Calculated properties

CuCoNiAl (space group F4̄3m, no. 216)
functional: PET-OMat-S (machine-learned potential)
remark: not the ground state
wavenumber of the lowest-lying optical phonon at the Brillouin zone centre (negative if imaginary): 171.8 cm⁻¹